Crystal  Symmetry  System  Method  Remark  Result
Au5Cu3  P4/mmm  Ag substituting for Cu (site 1 of 2), 16.7% Ag  r2SCAN meta-GGA  -  density of states within about 0.4 eV of the Fermi energy 0.277 states/eV per atom
Ir2TiScLa  #119  point defect Hf(Sc), 1 out of 5  r2SCAN meta-GGA  doubtful: the average over energy may be far from the value at the Fermi level itself, and can even change the other way  density of states within about 0.4 eV of the Fermi energy 0.878 states/eV per atom
BiNbZr  #69  -  DFT (PBEsol)  -  density of states within about 0.4 eV of the Fermi energy 0.581 states/eV per atom; arithmetic mean of the Voigt and Reuss shear moduli 25.38 GPa; aggregate Young's modulus Y (VRH) 71.00 GPa; Poisson's ratio (Voigt–Reuss–Hill average) 0.399; longitudinal acoustic velocity (polycrystalline average) 3.891 km/s; polycrystalline transverse sound velocity 1.595 km/s
NbWS2Se2  Cm  neutral S vacancy (site 4 of 4), 24-atom cell  HSE06+D3(BJ)  -  density of states within about 0.4 eV of the Fermi energy 0.370 states/eV per atom